Calculated properties

At the PET-MAD-S 1.6 (machine-learned potential) level, Ba$_{2}$YPaO$_{6}$ (Fm$\bar{3}$m) (pressure: 5 GPa) shows a V/N of 16.4 Å3/atom.